First-principles data

In experiments on undoped SiO2 (phase not stated), the band gap is 9.0 eV (indirect). Within HSE06@PBE, Sb at the Si position (SbSi) in SiO2 (I4/mcm) (1 in every 8 substituted) is found to have a calculated widest gap near the Fermi level of 3.051 eV, a calculated gap between filled and empty levels of 1.450 eV, a net spin moment of the cell of 1 μB and a largest spin moment on one atom of 0.242 μB.

the Ge3STe2(010) surface (Cm) (8.1 Å slab) was studied in HSE06@PBE, where its calculated band gap equals 1.14 eV.